Relaxed structures from a DFT study of interstitial O near the interface of amorphous Al2O3 on amorphous SiO2

They can include metastable forms and reference structures, such as a clean host or a free molecule. Learned potentials proposed many of the starting structures, and made any amorphous part.

A periodic cell (Al52O149Si35), relaxed in r2SCAN:
236
Lattice="11 0 0 0 11 0 0 0 24.3453" pbc="T T T"
Al 5.414 1.029 0.08
Al 2.512 2.825 0.057
O 0.919 2.056 0.193
O 3.868 8.998 0.241
O 3.064 6.098 0.318
Si 7.025 7.514 0.298
O 4.169 2.215 0.425
Si 8.782 5.251 0.403
Al 5.904 4.882 0.62
Al 10.501 2.945 0.794
O 2.281 10.849 0.804
Al 0.536 0.483 1.002
O 7.57 4.419 1.141
O 5.983 6.605 1.208
Al 9.837 7.808 1.197
O 8.08 8.366 1.25
O 9.741 1.421 1.276
O 1.76 8.262 1.48
O 9.469 6.107 1.631
Al 3.738 10.213 1.609
O 5.166 0.247 1.711
O 2.581 3.501 1.719
Al 2.357 6.584 1.812
Al 4.165 2.92 2.126
O 5.373 4.148 2.11
O 10.866 3.611 2.382
Al 8.565 1.278 2.587
O 10.495 8.527 2.599
O 1.171 5.632 2.729
O 0.495 10.909 2.693
Al 7.428 9.127 2.844
O 7.531 10.869 2.774
Al 10.306 5.233 2.938
Al 5.373 6.86 2.939
Al 1.214 9.264 2.885
O 7.117 2.308 3.018
Al 7.093 4.165 2.994
O 5.817 8.523 2.973
Al 1.522 3.766 3.094
Al 5.948 0.9 3.24
O 3.603 6.628 3.184
O 3.045 9.911 3.188
O 4.414 2.014 3.62
O 8.726 4.47 3.667
O 1.629 2.08 3.888
O 6.317 5.669 3.924
O 9.545 1.394 4.047
Al 0.29 0.984 4.074
O 8.392 8.397 4.098
O 10.22 6.272 4.336
Al 10.195 8.008 4.336
O 2.724 4.168 4.368
O 0.967 8.586 4.511
Al 3.026 5.839 4.743
Al 3.86 10.334 4.681
O 5.557 10.867 4.665
Al 3.121 2.407 4.951
Al 9.119 5.205 5.325
Al 9.349 2.332 5.53
O 10.873 3.162 5.519
O 0.226 10.936 5.546
O 2.97 0.577 5.591
O 3.558 8.845 5.615
O 4.387 5.75 5.808
Al 6.204 5.971 5.753
Al 7.883 8.227 5.806
O 7.999 6.402 6.003
Al 1.87 8.369 5.964
O 8.354 3.674 6.062
O 1.98 6.627 6.105
O 7.971 10.041 6.124
Al 6.507 0.051 6.216
O 6.101 7.754 6.168
O 9.841 8.345 6.196
Al 9.69 10.404 6.503
Al 1.61 0.176 6.627
O 6.564 1.701 6.564
O 3.492 3.013 6.65
O 10.297 5.455 6.708
O 9.417 1.197 6.852
Al 4.723 8.554 6.89
O 6.078 4.626 7.016
Al 10.969 3.905 7.065
Al 7.085 3.2 7.159
Al 4.315 4.576 7.246
O 5.591 10.03 7.26
O 1.697 9.526 7.362
Al 9.812 6.893 7.606
O 1.534 4.248 7.708
O 1.271 1.462 7.753
Al 1.83 5.962 7.803
O 10.153 10.442 8.237
Al 2.514 2.824 8.263
O 3.524 5.88 8.33
Al 10.504 1.295 8.386
O 10.12 3.097 8.417
O 0.457 6.956 8.449
O 8.765 8.103 8.526
O 3.999 8.759 8.528
O 8.713 5.673 8.744
O 7.333 3.296 8.962
O 4.231 3.602 8.958
Al 2.428 9.388 9.023
Al 5.714 9.61 8.998
Al 8.943 9.686 9.264
O 7.33 10.377 9.336
Al 8.963 4.031 9.37
Al 7.74 6.978 9.4
O 6.219 7.904 9.604
O 5.061 0.119 9.721
Al 5.799 3.631 9.841
O 1.917 2.729 9.958
O 2.431 10.861 9.976
Al 3.688 5.336 10.129
O 10.833 1.019 10.218
O 1.75 5.449 10.198
Al 0.676 6.87 10.228
O 1.883 8.211 10.302
O 5.59 5.275 10.39
Al 6.671 0.637 10.525
Al 1.585 1.236 10.834
O 8.293 1.228 10.933
O 9.771 4.137 10.915
O 9.508 9.86 10.88
O 5.91 2.398 11.121
O 7.769 6.709 11.131
O 3.991 6.871 11.104
Al 4.028 10.824 11.112
Si 9.643 0.408 11.24
Al 5.844 6.956 11.197
O 10.306 7.234 11.162
Al 1.508 3.947 11.291
Si 2.921 7.98 11.617
O 3.319 4.139 11.694
O 3.671 9.323 11.882
O 5.813 10.899 11.949
O 3.101 0.99 12.066
Si 9.046 7.056 12.134
O 0.942 2.346 12.225
O 7.595 3.965 12.271
Si 9.177 4.276 12.418
Si 6.433 2.945 12.618
O 0.895 4.933 12.623
O 5.995 7.776 12.742
O 10.161 0.618 12.756
O 1.991 7.363 12.764
O 9.26 5.749 13.057
O 8.57 8.243 13.117
O 5.306 3.848 13.35
Si 3.701 4.012 13.29
Si 10.787 1.995 13.353
O 9.744 3.196 13.449
Si 6.09 0.222 13.512
O 6.857 1.667 13.523
Si 1.645 5.973 13.566
Si 3.239 1.095 13.702
Si 7.07 8.388 13.764
O 3.106 2.677 14.022
O 3.076 5.304 14.049
O 6.88 9.983 14.137
O 4.649 0.485 14.195
O 2.12 0.177 14.409
O 0.691 6.414 14.768
O 0.169 1.714 14.894
O 7.014 7.622 15.186
Si 1.075 0.571 15.585
O 0.252 10.306 16.118
Si 10.995 6.447 16.202
O 9.802 5.355 16.376
O 10.381 7.915 16.498
O 1.894 1.188 16.812
Si 6.844 7.722 16.779
O 5.372 7.187 17.187
O 7.116 9.295 17.206
O 1.145 6.138 17.279
Si 10.728 9.29 17.265
O 7.761 6.589 17.483
O 8.136 1.082 17.564
O 1.735 3.598 17.735
Si 8.828 5.407 17.679
O 8.216 3.892 17.912
O 3.193 8.211 17.904
O 9.456 9.902 18.027
Si 7.958 10.467 17.996
Si 1.942 2.063 18.147
Si 1.865 5.114 18.272
O 3.418 5.574 18.286
Si 4.216 7.001 18.271
O 0.77 9.025 18.462
Si 8.07 2.403 18.572
O 3.381 1.861 18.863
O 9.73 5.977 18.91
Si 2.259 8.901 19.021
O 0.848 1.486 19.226
O 6.647 2.177 19.345
O 2.812 10.358 19.367
O 7.241 10.582 19.446
O 1.074 5.133 19.702
O 9.19 2.307 19.771
O 4.757 7.16 19.805
Si 3.429 0.694 19.993
Si 6.46 0.792 20.191
Si 10.608 5.614 20.21
O 2.359 7.945 20.329
O 4.926 0.426 20.405
Si 0.911 1.403 20.86
O 9.607 4.619 21.001
Si 3.738 7.44 21.049
Si 9.677 3.036 21.149
O 2.476 1.172 21.242
O 10.878 6.738 21.318
O 0.256 2.761 21.416
O 10.989 0.285 21.563
O 7.019 0.925 21.665
O 4.432 8.593 21.938
O 3.425 6.163 21.959
O 10.045 9.001 22.087
O 8.805 2.585 22.425
Si 10.907 7.731 22.539
O 1.932 9.525 22.49
Si 10.297 10.443 22.742
Si 7.919 1.325 22.909
O 1.518 8.118 22.912
O 8.905 0.084 23.21
O 2.569 3.991 23.169
Si 3.507 5.289 23.322
Si 4.887 9.26 23.308
O 5.038 10.836 23.261
O 5.069 4.843 23.509
O 6.304 8.529 23.681
O 7.899 6.345 23.886
O 10.43 7.296 24.001
O 7.006 1.661 24.19
O 9.854 4.241 24.186
O 0.074 10.189 24.193
Al 1.97 9.284 24.279

A periodic cell (Al52O149Si35, charge +1, net moment 1 μB), relaxed in r2SCAN:
236
Lattice="11 0 0 0 11 0 0 0 24.3453" pbc="T T T"
Al 1.985 9.254 0.045
Al 5.404 1.029 0.082
Al 2.505 2.838 0.062
O 0.939 2.028 0.222
O 3.859 8.972 0.246
O 3.012 6.13 0.301
Si 7.018 7.446 0.283
O 4.147 2.201 0.427
Si 8.757 5.16 0.385
Al 5.871 4.829 0.623
Al 10.5 2.886 0.821
O 2.321 10.818 0.846
Al 0.57 0.474 1.056
O 7.538 4.374 1.137
O 5.976 6.555 1.197
Al 9.816 7.745 1.208
O 8.068 8.318 1.224
O 9.78 1.36 1.347
O 1.747 8.225 1.508
O 9.497 6.032 1.572
O 5.185 0.243 1.709
O 2.58 3.52 1.719
Al 3.787 10.178 1.661
Al 2.348 6.539 1.841
Al 4.142 2.891 2.146
O 5.357 4.11 2.12
O 10.862 3.583 2.387
Al 8.576 1.238 2.634
O 10.485 8.49 2.59
O 1.151 5.605 2.738
O 0.513 10.869 2.727
Al 7.41 9.098 2.838
O 7.531 10.837 2.769
Al 10.291 5.197 2.94
Al 5.363 6.833 2.937
O 5.786 8.509 2.899
Al 1.216 9.23 2.928
O 7.122 2.278 3.02
Al 7.079 4.135 3.006
Al 1.516 3.743 3.105
O 3.596 6.594 3.189
O 3.055 9.864 3.214
Al 5.949 0.883 3.26
O 4.41 1.981 3.628
O 8.714 4.449 3.654
O 1.639 2.051 3.866
O 6.312 5.651 3.916
Al 0.295 0.966 4.11
O 9.544 1.351 4.086
O 8.366 8.358 4.087
O 10.196 6.248 4.322
Al 10.177 7.98 4.344
O 2.717 4.143 4.374
O 0.955 8.54 4.529
Al 3.858 10.303 4.715
O 5.557 10.829 4.665
Al 3.019 5.811 4.769
Al 3.117 2.381 4.965
Al 9.107 5.181 5.327
O 10.893 3.094 5.532
O 2.959 0.554 5.597
Al 9.352 2.291 5.568
O 3.551 8.813 5.636
O 0.229 10.905 5.566
O 4.39 5.719 5.808
Al 6.199 5.948 5.756
Al 7.877 8.202 5.811
O 7.989 6.377 6
Al 1.862 8.336 5.99
O 8.362 3.648 6.057
O 1.98 6.595 6.121
O 7.976 10.015 6.116
Al 6.515 0.024 6.22
O 6.093 7.735 6.153
O 9.83 8.316 6.187
O 6.58 1.681 6.526
Al 9.692 10.372 6.526
Al 1.609 0.149 6.651
O 3.497 2.985 6.651
O 10.299 5.423 6.692
O 9.41 1.161 6.885
Al 4.724 8.527 6.91
O 6.083 4.598 7.009
Al 10.983 3.878 7.064
Al 7.088 3.174 7.156
Al 4.321 4.546 7.253
O 5.596 10.007 7.261
O 1.697 9.501 7.377
Al 9.816 6.856 7.612
O 1.546 4.222 7.705
O 1.276 1.44 7.766
Al 1.84 5.933 7.835
Al 2.522 2.8 8.274
O 3.543 5.86 8.33
O 10.168 10.409 8.254
Al 10.511 1.271 8.407
O 10.127 3.077 8.415
O 0.456 6.933 8.445
O 8.774 8.083 8.523
O 4.003 8.752 8.542
O 8.716 5.65 8.731
O 7.337 3.271 8.956
O 4.238 3.574 8.953
Al 2.435 9.384 9.037
Al 5.722 9.6 9.005
Al 8.954 9.659 9.283
O 7.34 10.358 9.344
Al 8.968 4.01 9.368
Al 7.743 6.957 9.388
O 6.222 7.883 9.579
O 5.072 0.116 9.718
Al 5.804 3.614 9.839
O 1.92 2.721 9.966
O 2.44 10.864 9.978
Al 3.697 5.324 10.132
O 10.84 1.006 10.232
O 1.755 5.441 10.177
Al 0.679 6.864 10.226
O 1.883 8.203 10.3
O 5.594 5.26 10.379
Al 6.681 0.629 10.527
Al 1.589 1.232 10.847
O 8.3 1.22 10.939
O 9.779 4.134 10.91
O 9.513 9.851 10.899
O 5.912 2.39 11.123
O 7.77 6.697 11.118
O 3.994 6.861 11.095
O 10.305 7.23 11.148
Al 4.036 10.829 11.113
Al 5.846 6.946 11.176
Si 9.648 0.4 11.256
Al 1.506 3.947 11.29
Si 2.932 7.977 11.609
O 3.319 4.141 11.693
O 3.685 9.319 11.864
O 5.813 10.903 11.951
O 3.094 0.975 12.083
Si 9.047 7.052 12.12
O 0.944 2.356 12.229
O 7.596 3.965 12.254
Si 9.176 4.278 12.41
Si 6.437 2.946 12.616
O 0.899 4.951 12.614
O 5.993 7.793 12.703
O 10.169 0.622 12.771
O 2.005 7.372 12.762
O 9.261 5.751 13.05
O 8.572 8.245 13.096
O 5.312 3.854 13.345
Si 3.707 4.017 13.289
Si 10.788 2.009 13.353
O 9.738 3.203 13.447
Si 6.096 0.225 13.513
O 6.862 1.671 13.526
Si 1.653 5.984 13.559
Si 3.248 1.098 13.717
Si 7.068 8.393 13.726
O 3.117 2.682 14.026
O 3.077 5.306 14.05
O 6.887 9.981 14.127
O 4.658 0.485 14.204
O 2.136 0.199 14.459
O 0.707 6.448 14.764
O 0.177 1.755 14.898
O 6.998 7.59 15.132
Si 1.071 0.617 15.604
O 0.228 10.361 16.132
Si 0.002 6.487 16.189
O 9.819 5.381 16.344
O 10.392 7.952 16.522
Si 6.87 7.743 16.718
O 1.857 1.242 16.856
O 7.175 9.32 17.083
O 5.401 7.255 17.192
O 1.145 6.196 17.284
Si 10.727 9.338 17.276
O 7.782 6.622 17.447
O 8.142 1.107 17.552
Si 8.809 5.403 17.614
O 1.761 3.67 17.792
O 8.136 3.911 17.811
O 3.25 8.326 17.939
Si 7.949 10.482 17.934
O 9.454 9.931 18.062
Si 1.952 2.127 18.174
Si 1.893 5.199 18.277
O 3.44 5.669 18.28
Si 4.25 7.086 18.271
Si 8.076 2.444 18.53
O 0.801 9.116 18.462
O 3.4 1.895 18.87
O 9.701 5.89 18.889
Si 2.279 8.983 19.04
O 0.862 1.588 19.28
O 7.109 10.542 19.32
O 6.729 2.174 19.423
O 2.828 10.412 19.511
O 9.267 2.489 19.662
O 1.129 5.277 19.73
O 4.78 7.208 19.826
Si 3.454 0.788 20.051
Si 6.494 0.754 20.191
Si 10.633 5.704 20.172
O 2.348 7.969 20.32
O 4.944 0.56 20.518
Si 0.915 1.401 20.894
Si 3.723 7.449 21.031
Si 9.608 3.127 21.118
O 9.807 4.707 21.116
O 10.751 6.993 21.157
O 2.494 1.308 21.285
O 0.215 0.06 21.493
O 7.205 0.64 21.62
O 0.054 2.562 21.597
O 3.382 6.206 21.976
O 4.296 8.656 21.963
O 8.43 2.84 22.18
O 9.801 9.13 22.236
O 1.981 9.414 22.424
Si 10.677 7.817 22.484
Si 10.332 10.569 22.748
Si 7.891 1.455 22.807
O 1.392 8.253 22.9
O 9.186 0.56 23.204
O 2.529 4.006 23.169
Si 3.47 5.3 23.327
Si 4.9 9.235 23.328
O 5.072 10.802 23.285
O 5.026 4.846 23.514
O 6.282 8.428 23.627
O 7.916 6.292 23.868
O 10.445 7.321 23.969
O 6.956 1.704 24.084
O 0.189 10.227 24.134
O 9.794 4.111 24.164

A periodic cell (Al52O149Si35, charge +2), relaxed in r2SCAN:
236
Lattice="11 0 0 0 11 0 0 0 24.3453" pbc="T T T"
Al 5.405 1.028 0.066
Al 2.499 2.815 0.056
O 0.927 2.021 0.211
O 3.87 8.958 0.238
O 3.039 6.078 0.327
Si 7.017 7.458 0.287
O 4.151 2.204 0.42
Si 8.757 5.17 0.387
Al 5.877 4.839 0.612
Al 10.496 2.883 0.812
O 2.31 10.81 0.82
Al 0.562 0.454 1.02
O 7.54 4.378 1.151
O 5.967 6.564 1.201
Al 9.823 7.745 1.185
O 8.073 8.312 1.24
O 9.779 1.362 1.349
O 1.758 8.215 1.484
O 9.482 6.036 1.591
Al 3.773 10.179 1.622
O 5.178 0.244 1.705
O 2.558 3.468 1.737
Al 2.353 6.542 1.834
Al 4.144 2.881 2.13
O 5.35 4.113 2.112
O 10.852 3.584 2.392
Al 8.573 1.237 2.623
O 10.499 8.467 2.583
O 1.156 5.599 2.749
O 0.519 10.849 2.701
Al 7.423 9.094 2.834
O 7.531 10.836 2.777
Al 10.302 5.203 2.929
Al 5.362 6.834 2.932
O 5.807 8.499 2.949
Al 1.231 9.211 2.895
O 7.127 2.28 3.034
Al 7.061 4.132 2.989
Al 1.505 3.73 3.12
Al 5.95 0.875 3.246
O 3.594 6.592 3.195
O 3.061 9.863 3.193
O 4.402 1.98 3.625
O 8.704 4.47 3.668
O 1.596 2.053 3.933
O 6.305 5.64 3.923
Al 0.289 0.908 4.079
O 9.555 1.353 4.079
O 8.39 8.373 4.096
O 10.199 6.245 4.331
Al 10.188 7.99 4.335
O 2.715 4.134 4.385
O 0.962 8.546 4.518
Al 3.866 10.302 4.69
O 5.561 10.84 4.668
Al 3.021 5.808 4.761
Al 3.129 2.372 4.966
Al 9.115 5.182 5.343
Al 9.359 2.306 5.545
O 10.848 3.22 5.496
O 2.975 0.551 5.594
O 3.559 8.822 5.631
O 0.235 10.896 5.563
O 4.386 5.723 5.818
Al 6.201 5.955 5.757
Al 7.88 8.208 5.808
O 7.989 6.381 5.992
Al 1.871 8.348 5.978
O 8.37 3.652 6.072
O 1.981 6.603 6.115
O 7.986 10.022 6.127
Al 6.519 0.027 6.213
O 6.099 7.74 6.165
O 9.844 8.318 6.199
O 6.603 1.684 6.543
Al 9.701 10.377 6.526
Al 1.621 0.153 6.642
O 3.503 2.987 6.66
O 10.294 5.453 6.715
O 9.45 1.182 6.866
Al 4.731 8.545 6.905
O 6.086 4.603 7.011
Al 10.979 3.902 7.081
Al 7.093 3.182 7.172
Al 4.327 4.551 7.261
O 5.607 10.019 7.269
O 1.701 9.507 7.376
Al 9.835 6.905 7.618
O 1.276 1.456 7.748
O 1.552 4.235 7.705
Al 1.846 5.952 7.82
Al 2.527 2.803 8.277
O 3.54 5.866 8.34
O 10.161 10.431 8.26
Al 10.523 1.284 8.409
O 10.131 3.09 8.422
O 0.472 6.949 8.453
O 8.781 8.101 8.537
O 4.008 8.759 8.54
O 8.73 5.666 8.738
O 7.343 3.285 8.966
O 4.242 3.584 8.959
Al 2.438 9.389 9.038
Al 5.719 9.61 9.012
Al 8.952 9.678 9.289
Al 8.972 4.025 9.379
Al 7.746 6.968 9.388
O 7.338 10.361 9.37
O 6.222 7.89 9.581
O 5.073 0.13 9.723
Al 5.81 3.622 9.85
O 1.922 2.72 9.964
O 2.442 10.868 9.981
Al 3.703 5.325 10.148
O 10.851 1.015 10.237
O 1.757 5.442 10.186
Al 0.684 6.873 10.235
O 1.891 8.209 10.31
O 5.598 5.269 10.384
Al 6.676 0.643 10.543
Al 1.601 1.234 10.861
O 8.306 1.23 10.933
O 9.78 4.141 10.92
O 9.511 9.87 10.91
O 5.92 2.401 11.133
O 7.773 6.712 11.121
O 3.995 6.863 11.109
Al 4.043 10.842 11.122
Al 5.847 6.954 11.177
O 10.307 7.255 11.153
Si 9.658 0.425 11.265
Al 1.51 3.94 11.287
Si 2.939 7.987 11.617
O 3.316 4.143 11.697
O 3.706 9.323 11.863
O 5.812 10.918 11.963
O 3.088 0.978 12.089
Si 9.048 7.071 12.127
O 0.946 2.38 12.237
O 7.599 3.973 12.269
Si 9.177 4.29 12.421
Si 6.437 2.958 12.633
O 0.896 5.01 12.57
O 6.007 7.811 12.699
O 10.173 0.647 12.777
O 2.011 7.397 12.778
O 9.267 5.767 13.048
O 8.572 8.263 13.1
O 5.309 3.871 13.349
Si 3.704 4.018 13.297
Si 10.797 2.026 13.376
Si 6.093 0.237 13.528
O 6.862 1.682 13.536
O 9.761 3.232 13.462
Si 1.652 6.012 13.571
Si 3.239 1.098 13.729
Si 7.072 8.408 13.746
O 3.113 2.685 14.027
O 3.058 5.305 14.049
O 6.887 9.993 14.136
O 4.652 0.492 14.211
O 2.121 0.196 14.45
O 0.674 6.44 14.752
O 0.186 1.76 14.912
O 6.989 7.592 15.135
Si 1.071 0.607 15.617
O 0.219 10.354 16.131
Si 10.98 6.479 16.192
O 9.794 5.375 16.332
O 10.382 7.948 16.515
Si 6.857 7.735 16.731
O 1.878 1.219 16.856
O 7.163 9.309 17.09
O 5.385 7.242 17.183
O 1.137 6.175 17.263
Si 10.719 9.33 17.28
O 7.765 6.604 17.442
O 8.127 1.094 17.551
Si 8.797 5.387 17.617
O 1.742 3.649 17.766
O 8.131 3.895 17.815
O 3.232 8.297 17.934
Si 7.94 10.473 17.945
O 9.444 9.92 18.061
Si 1.95 2.115 18.175
O 3.428 5.639 18.249
Si 1.879 5.174 18.262
Si 4.233 7.056 18.265
Si 8.064 2.427 18.536
O 0.795 9.1 18.459
O 3.393 1.903 18.883
O 9.701 5.886 18.873
Si 2.275 8.976 19.04
O 0.853 1.572 19.269
O 7.106 10.532 19.331
O 6.716 2.162 19.425
O 2.83 10.412 19.47
O 9.255 2.46 19.666
O 1.119 5.253 19.712
O 4.762 7.16 19.816
Si 3.445 0.777 20.049
Si 6.481 0.745 20.197
Si 10.627 5.691 20.165
O 2.356 7.974 20.324
O 4.933 0.545 20.519
Si 0.9 1.388 20.885
Si 3.728 7.45 21.034
Si 9.607 3.111 21.115
O 9.781 4.692 21.093
O 10.757 6.965 21.152
O 2.477 1.28 21.283
O 0.165 0.071 21.478
O 7.183 0.639 21.631
O 0.067 2.573 21.583
O 4.386 8.624 21.935
O 3.374 6.21 21.988
O 8.453 2.812 22.202
O 9.822 9.086 22.232
Si 10.723 7.786 22.489
O 1.965 9.397 22.469
Si 10.326 10.529 22.74
Si 7.897 1.429 22.816
O 1.385 8.155 22.913
O 9.169 0.507 23.215
O 2.533 3.997 23.173
Si 3.481 5.289 23.321
Si 4.903 9.236 23.313
O 5.04 10.809 23.279
O 5.037 4.835 23.499
O 6.303 8.471 23.657
O 7.888 6.284 23.878
O 10.402 7.256 23.958
O 6.966 1.689 24.101
O 9.796 4.121 24.173
O 0.15 10.193 24.152
Al 1.983 9.246 24.325

A periodic cell (Al52O149Si35, net moment 2 μB), relaxed in r2SCAN:
236
Lattice="11 0 0 0 11 0 0 0 24.3453" pbc="T T T"
Al 5.363 1.025 0.089
Al 2.469 2.85 0.133
Al 1.843 8.956 0.067
O 3.823 8.909 0.241
O 0.941 2.041 0.348
Si 9.008 5.469 0.297
Si 7.016 7.564 0.278
O 3.037 6.062 0.351
O 4.115 2.203 0.464
Al 6.101 4.965 0.486
O 10.903 9.463 0.522
O 2.159 10.646 0.631
Al 0.4 0.299 0.766
Al 10.471 2.905 0.799
O 7.742 4.527 1.101
Al 9.925 7.998 1.102
O 9.66 1.373 1.192
O 5.985 6.653 1.207
O 8.075 8.418 1.216
Al 3.639 10.218 1.525
O 5.109 0.213 1.704
O 9.521 6.244 1.671
O 1.809 8.093 1.652
O 2.598 3.575 1.795
Al 2.412 6.454 1.903
O 5.48 4.164 1.955
Al 4.21 3.005 2.108
O 10.829 3.603 2.41
Al 8.555 1.243 2.544
O 0.512 10.9 2.606
O 10.489 8.484 2.687
O 1.168 5.575 2.828
Al 7.437 9.1 2.85
O 7.508 10.853 2.781
Al 7.133 4.17 2.856
Al 10.331 5.273 2.894
Al 5.408 6.821 2.936
Al 1.178 9.24 2.9
O 7.145 2.315 2.977
O 5.842 8.478 3.068
O 3.02 9.937 3.148
Al 5.935 0.899 3.207
Al 1.491 3.71 3.174
O 3.653 6.523 3.235
O 4.446 2.076 3.6
O 8.747 4.526 3.648
O 6.355 5.605 3.91
Al 0.296 0.907 3.986
O 9.569 1.405 3.999
O 1.599 2.06 3.977
O 8.396 8.379 4.123
O 2.704 4.134 4.443
O 10.217 6.244 4.364
Al 10.194 8.006 4.376
O 0.98 8.566 4.554
Al 3.871 10.299 4.636
O 5.55 10.886 4.65
Al 3.049 5.795 4.805
Al 3.161 2.384 4.964
O 10.769 3.391 5.433
Al 9.185 5.141 5.388
Al 9.37 2.344 5.477
O 0.229 10.92 5.506
O 3.005 0.551 5.573
O 3.588 8.82 5.598
O 4.433 5.709 5.824
Al 6.251 5.926 5.756
Al 7.887 8.204 5.821
O 8.321 3.642 6.022
O 8.03 6.365 5.981
Al 1.906 8.35 5.983
O 7.983 10.04 6.115
Al 6.504 0.035 6.197
O 2.019 6.612 6.162
O 6.13 7.708 6.21
O 9.84 8.334 6.223
Al 9.698 10.417 6.483
Al 1.621 0.172 6.584
O 6.573 1.668 6.606
O 3.545 2.98 6.671
O 9.482 1.228 6.801
O 10.313 5.489 6.774
Al 4.743 8.531 6.887
Al 0.006 3.933 7.062
O 6.113 4.612 7.051
Al 7.095 3.171 7.17
O 5.613 10.004 7.25
Al 4.353 4.561 7.274
O 1.711 9.535 7.353
Al 9.835 6.937 7.645
O 1.278 1.478 7.698
O 1.579 4.247 7.684
Al 1.862 5.962 7.887
Al 2.547 2.814 8.249
O 10.144 10.468 8.219
Al 10.526 1.31 8.364
O 10.139 3.116 8.393
O 3.574 5.881 8.351
O 0.475 6.992 8.481
O 8.765 8.122 8.548
O 4.005 8.755 8.52
O 8.714 5.696 8.764
O 7.366 3.291 8.969
O 4.264 3.604 8.974
Al 2.439 9.393 9.015
Al 5.723 9.618 8.994
Al 8.945 9.711 9.259
O 7.335 10.396 9.33
Al 8.982 4.049 9.361
Al 7.739 6.997 9.425
O 6.222 7.928 9.639
O 5.07 0.131 9.706
Al 5.834 3.647 9.847
O 1.925 2.741 9.931
O 2.437 10.872 9.957
Al 3.729 5.346 10.144
O 10.846 1.036 10.195
O 1.762 5.47 10.152
Al 0.685 6.899 10.262
O 1.904 8.227 10.318
O 5.623 5.29 10.409
Al 6.681 0.653 10.518
Al 1.598 1.252 10.815
O 8.305 1.243 10.924
O 9.781 4.159 10.908
O 9.523 9.877 10.871
O 5.922 2.407 11.119
O 4.009 6.88 11.132
Al 4.04 10.838 11.095
Si 9.658 0.428 11.225
O 7.781 6.749 11.159
Al 5.863 6.976 11.24
O 10.32 7.268 11.202
Al 1.514 3.968 11.264
Si 2.942 7.999 11.632
O 3.321 4.159 11.68
O 3.696 9.343 11.882
O 5.826 10.91 11.94
O 3.116 1.02 12.025
O 0.95 2.379 12.195
Si 9.054 7.084 12.169
O 7.596 3.978 12.262
Si 9.177 4.296 12.408
Si 6.436 2.958 12.618
O 0.904 4.98 12.581
O 10.186 0.64 12.735
O 2.007 7.389 12.78
O 6.008 7.759 12.811
O 9.263 5.759 13.065
O 8.574 8.25 13.176
Si 10.8 2.024 13.327
O 5.303 3.862 13.34
Si 3.698 4.019 13.28
O 9.748 3.214 13.43
Si 6.084 0.233 13.508
O 6.848 1.681 13.527
Si 1.645 5.991 13.565
Si 3.227 1.097 13.665
Si 7.073 8.402 13.83
O 3.1 2.678 13.996
O 3.068 5.304 14.043
O 4.63 0.484 14.172
O 6.874 10.006 14.15
O 2.076 0.161 14.298
O 0.69 6.413 14.772
O 0.186 1.755 14.863
O 7.017 7.7 15.286
Si 1.084 0.583 15.515
O 0.213 10.379 16.104
Si 10.98 6.481 16.203
O 9.766 5.415 16.371
O 10.383 7.965 16.468
O 2.016 1.216 16.652
Si 6.836 7.768 16.887
Si 10.681 9.351 17.241
O 1.102 6.152 17.304
O 5.393 7.142 17.274
O 7.019 9.34 17.367
O 8.092 1.116 17.564
O 1.618 3.6 17.608
O 7.819 6.685 17.581
Si 8.813 5.422 17.691
O 8.123 3.932 17.812
O 3.074 7.987 17.82
Si 1.861 2.068 17.998
O 9.397 9.929 18.011
Si 7.909 10.534 18.085
Si 1.846 5.074 18.224
O 3.429 5.439 18.224
Si 4.176 6.89 18.277
O 0.744 9.096 18.416
Si 7.942 2.471 18.514
O 0.657 1.408 18.889
O 3.21 1.915 18.876
Si 2.257 8.881 18.873
O 3.007 10.3 18.883
O 9.728 5.805 18.971
O 6.453 2.259 19.152
O 7.238 10.765 19.563
O 1.143 5.088 19.696
Si 3.315 0.579 19.796
O 8.983 2.429 19.783
O 4.61 7.118 19.835
Si 6.294 0.973 20.148
Si 10.686 5.564 20.247
O 4.795 0.454 20.336
O 2.3 8.137 20.316
Si 0.628 1.054 20.484
O 10.516 10.922 20.806
O 2.144 0.654 20.933
Si 3.601 7.494 21.066
Si 9.662 2.962 21.168
O 9.845 4.541 21.166
O 10.923 6.789 21.235
O 0.159 2.36 21.299
O 6.671 1.469 21.615
O 4.272 8.672 21.942
O 3.304 6.224 21.999
O 9.834 8.842 22.227
Si 9.954 10.43 22.256
O 8.826 2.549 22.488
Si 10.882 7.656 22.574
O 8.49 10.963 22.676
Si 7.742 1.389 22.8
O 1.353 8.169 22.974
O 2.585 3.981 23.203
Si 3.498 5.305 23.33
Si 4.825 9.248 23.319
O 4.968 10.827 23.285
O 0.039 10.973 23.338
O 5.076 4.922 23.479
O 6.255 8.53 23.634
O 7.789 6.338 23.855
O 10.211 6.967 23.924
O 6.968 1.619 24.194
O 9.978 4.281 24.21
